{"compound": "polar o-phase (Pca21) Hf0.5Zr0.5O2 (111) film with 8 layers of metal ions and vacuum on both sides", "system": "polar c axis, layer-by-layer Hf/Zr ordering, 4 adsorbed H2O per face per 45 Å² surface unit cell", "method": "r2SCAN+rVV10", "remark": "not checked against measurements; some molecules are loosely bound and turn easily; sensitive to the arrangement of H; the k-mesh can miss a band edge", "electron affinity (from the bulk band edge, polarization's positive face) [eV]": 0.00, "electron affinity (from the bulk band edge, polarization's negative face) [eV]": 4.33}
{"compound": "unsupported 12-cation-layer HfO2 (101) slab cleaved from the monoclinic P21/c phase", "system": "uncovered surfaces", "method": "r2SCAN+rVV10", "remark": "not checked against measurements; the k-mesh can miss a band edge", "electron affinity (from the bulk band edge, mean of both faces) [eV]": 1.71}
{"compound": "unsupported 6-cation-layer ZrO2 (-101) slab cleaved from the monoclinic P21/c phase", "system": "uncovered surfaces", "method": "one-shot HSE06 on r2SCAN+rVV10 orbitals and geometries", "remark": "not checked against measurements; the k-mesh can miss a band edge", "electron affinity (from the bulk band edge, mean of both faces) [eV]": 2.19}